{"compound": "Cu(O2)F", "space_group": "C2221", "method": "r2SCAN+rVV10", "PDOS(EF) of copper 3d orbitals per eV per atom of Cu": 0.16, "PDOS(EF) of oxygen 2p orbitals per eV per atom of O": 0.14, "PDOS(EF) of fluorine 2p orbitals per eV per atom of F": 0.020}
{"compound": "SrNi4Al8", "space_group": "I4/mmm", "method": "DFT-r2SCAN", "R at λ = 450 nm [%]": 55, "R at λ = 550 nm [%]": 48, "R at λ = 633 nm [%]": 46, "R at λ = 650 nm [%]": 47}
{"compound": "Al3Zn2Zr3", "space_group": "Cmcm", "method": "DFT-r2SCAN", "ħω_p (intraband, unscreened) [eV]": 2.66, "minimum unscreened plasma energy over polarizations [eV]": 2.48, "lowest plasmon frequency [eV]": 15.51, "solar absorptance of an opaque sample [%]": 46, "visible light transmittance of a 10 nm film [%]": 30, "hyperbolic bandwidth [eV]": 0.00}
{"compound": "UAc2Rb3S6", "space_group": "C2/m", "method": "r2SCAN+rVV10", "effective DOS Nv (T = 300 K) [cm⁻³]": 1.6e+21, "splitting between the top valence band and the next same-spin band [eV]": 0.00, "E_VBM − E_VBM(opposite spin) [eV]": 2.74}
{"compound": "Zn3ZrMg2", "space_group": "P4/mmm", "method": "DFT-r2SCAN", "size of the Zr NMR quadrupolar coupling CQ [MHz]": 15.4, "highest zero-field quadrupole resonance frequency of the Zr nuclei [MHz]": 4.63}
{"compound": "GaAg3Ca4", "space_group": "Pmm2", "method": "DFT-r2SCAN", "shear modulus [GPa]": 15.4, "elastic modulus (E) [GPa]": 40.7, "transverse contraction ratio": 0.32, "ρ_calc [g/cm3]": 4.33, "hydrostatic bulk modulus [GPa]": 36.3, "universal elastic anisotropy (AU)": 1.1}
{"compound": "FeMn2B2", "space_group": "P4/mbm", "method": "DFT-r2SCAN", "L* (CIELAB colour)": 81, "redness (a*)": 0.00, "CIE b*": 10, "CIELAB chroma C*": 10}
{"compound": "Sc6Rh5Pt", "space_group": "Cmmm", "method": "DFT-r2SCAN", "n(Sc 3d) per atom summed over filled states": 1.8, "mean energy of the filled scandium 3d states measured from the Fermi level [eV]": -2.85, "n(Rh 4d) per atom summed over filled states": 8.4, "mean energy of the filled rhodium 4d states measured from the Fermi level [eV]": -2.97, "n(Pt 5d) per atom summed over filled states": 9.0, "mean energy of the filled platinum 5d states measured from the Fermi level [eV]": -4.22}
{"compound": "MnPd4Al5", "space_group": "P4/mmm", "method": "DFT-r2SCAN", "d(log moment)/d(log volume)": 1.24, "hydrostatic bulk modulus [GPa]": 146}
{"compound": "Pd3Ge", "space_group": "Pnma", "method": "DFT-r2SCAN", "average interband ε₂ between 800 and 2500 nm": 49}
{"compound": "ZrHfCuS4", "space_group": "Imma", "method": "DFT-r2SCAN", "optical absorption per unit volume of a small spherical particle in water between 400 and 700 nm [μm²/μm³]": 15, "optical absorption per unit volume of a small spherical particle in water between 700 and 1350 nm [μm²/μm³]": 8.5}
{"compound": "PuThRb2Se4", "space_group": "P2/m", "method": "r2SCAN+rVV10", "minimum thorium–selenium bond distance d_min [Å]": 2.91, "minimum plutonium–selenium bond distance d_min [Å]": 2.99, "minimum rubidium–selenium bond distance d_min [Å]": 3.39}
{"compound": "MnCuBaSe3", "space_group": "Cmcm", "method": "DFT-r2SCAN", "minimum copper–selenium bond distance d_min [Å]": 2.41, "minimum manganese–selenium bond distance d_min [Å]": 2.65, "minimum barium–selenium bond distance d_min [Å]": 3.32}
{"compound": "Bi5Rh5Nb4", "space_group": "I-4", "method": "DFT-r2SCAN", "convex hull distance ΔE_hull [meV per atom]": 0.0, "E_coh [eV atom⁻¹]": 4.92, "ρ_calc [g/cm3]": 10.47, "formation enthalpy with spin-orbit coupling [eV atom⁻¹]": -0.274}
{"compound": "YSeS", "space_group": "P2_1/c", "method": "DFT-r2SCAN", "unscreened plasma frequency [eV]": 1.37, "vF,rms [×10⁵ m/s]": 4.66, "ρ0λ product [×10⁻¹⁶ Ω m²]": 133, "lowest plasma frequency ωp [eV]": 0.61, "largest principal value of ωp [eV]": 1.85, "figure of merit ρλ along the optimal transport axis [×10⁻¹⁶ Ω m²]": 78.4}
{"compound": "Mo2GaTlO8", "space_group": "P-3m1", "method": "DFT-r2SCAN", "n(Tl 6s) per atom summed over filled states": 1.9, "DOS-weighted average of E − E_VBM over occupied Tl 6s states [eV]": -1.62, "n(Tl 6p) per atom summed over filled states": 0.4, "DOS-weighted average of E − E_VBM over occupied Tl 6p states [eV]": -2.32, "n(Ga 4s) per atom summed over filled states": 0.4, "DOS-weighted average of E − E_VBM over occupied Ga 4s states [eV]": -6.34}
{"compound": "InCu2Ca8", "space_group": "C2/m", "method": "DFT-r2SCAN", "remark": "elastically unstable", "C46 [GPa]": 3.0}
{"compound": "LuLa2Se3", "space_group": "P-3m1", "method": "r2SCAN+rVV10", "cell volume per atom [Å³/atom]": 25.9}
{"compound": "Pd7ZnSb2", "space_group": "I4/mmm", "method": "DFT-r2SCAN", "shear modulus [GPa]": 40.7, "elastic modulus (E) [GPa]": 112, "transverse contraction ratio": 0.37, "ρ_calc [g/cm3]": 10.1, "hydrostatic bulk modulus [GPa]": 144, "universal elastic anisotropy (AU)": 1.1}
{"compound": "CoMgBaF6", "space_group": "C2/c", "method": "r2SCAN+U", "C46 [GPa]": -13.5}
{"compound": "MgCuAl3", "space_group": "Pnma", "method": "DFT-r2SCAN", "electric field gradient (EFG) Vzz at magnesium nuclei [×10²¹ V/m²]": 0.79, "η of the EFG at Mg": 0.43, "size of the Mg NMR quadrupolar coupling CQ [MHz]": 3.80, "highest zero-field quadrupole resonance frequency of the Mg nuclei [MHz]": 1.10, "electric field gradient (EFG) Vzz at copper nuclei [×10²¹ V/m²]": 0.65, "η of the EFG at Cu": 0.86}
{"compound": "HfSc5N6", "space_group": "C2/m", "method": "DFT-r2SCAN", "shear modulus [GPa]": 177, "elastic modulus (E) [GPa]": 421, "transverse contraction ratio": 0.19, "ρ_calc [g/cm3]": 5.93, "hydrostatic bulk modulus [GPa]": 225, "universal elastic anisotropy (AU)": 0.00}
{"compound": "PtNaIO6", "space_group": "P-31c", "method": "r2SCAN + spin-orbit coupling", "spin splitting of the valence band [meV]": 0.00, "spin-splitting coefficient αVB [eV Å]": 0.00, "spin-orbit-induced spin splitting in the conduction band [meV]": 0.00, "spin-splitting parameter α of the conduction band [eV Å]": 0.00}
{"compound": "Np5Sr5O19", "space_group": "P1", "method": "r2SCAN+U", "mean Bader charge on strontium atoms [e]": 1.65, "mean Bader charge on neptunium atoms [e]": 2.80, "mean Bader charge on oxygen atoms [e]": -1.17}
{"compound": "HfPu2Tl3S6", "space_group": "C2/m", "method": "r2SCAN+rVV10", "N(EF) including spin-orbit coupling [per eV per atom]": 0.51}
{"compound": "La2Rh3IrGa4", "space_group": "P-4m2", "method": "DFT-r2SCAN", "density of electronic states at εF [per eV per atom]": 0.44}
{"compound": "Cs2MnFeC6N6", "space_group": "Fm-3m", "method": "DFT-r2SCAN", "cell volume per atom [Å³/atom]": 18.0}
{"compound": "Ga5Co4Mn", "space_group": "P4/mmm", "method": "DFT-r2SCAN", "n(Ga 4p) per atom summed over filled states": 2.4, "mean energy of the filled gallium 4p states measured from the Fermi level [eV]": -4.54}
{"compound": "YLaTeS", "space_group": "R3m", "method": "r2SCAN+rVV10", "L* (CIELAB colour)": 61, "redness (a*)": 22, "CIE b*": 16, "CIELAB chroma C*": 27}
{"compound": "Bi5FrS8", "space_group": "C2/m", "method": "r2SCAN+rVV10", "heat of formation [eV atom⁻¹]": -0.58}
{"compound": "SnMgLa14", "space_group": "P4/mmm", "method": "DFT-r2SCAN", "minimum lanthanum–tin bond distance d_min [Å]": 3.62, "closest La–La contact distance [Å]": 3.64, "minimum lanthanum–magnesium bond distance d_min [Å]": 3.65}
{"compound": "TmCo3B2", "space_group": "P6/mmm", "method": "DFT-r2SCAN", "worst-axis resistivity scaling figure of merit ρ0 × λ [×10⁻¹⁶ Ω m²]": 25.7, "transport spin polarization [%]": 22}